Simulation summary

HSE06 predicts that ZrIr7 in Fm-3m, no. 225 has a density of states within about 0.2 eV of the Fermi energy of 0.709 states/eV per atom.
r2SCAN+rVV10 gives MgFe2SiP in I4mm, no. 107 a density of states within about 0.2 eV of the Fermi energy of 0.712 states/eV per atom.